formula	space group	case	method	remark	result
Mg2InPN4	Pmn21	-	r2SCAN	-	effective mass of electrons 0.30 mₑ
CsNaCd2Sb2(11-20)	P-3m1, trigonal	thickness t = 12.1 Å	PBEsol	-	E_surf 0.32 J/m^2
Au5Cu	P-62m	neutral O interstitial, 36-atom cell	HSEsol	doubtful	density of states within about 0.4 eV of the Fermi energy 0.277 states/eV per atom
MgAuCu2	P4/mmm, tetragonal	neutral N in an interstitial position, 32-atom supercell, elemental reference states	HSE06	doubtful: it includes the strain energy of another functional's geometry	energy of formation 1.33 eV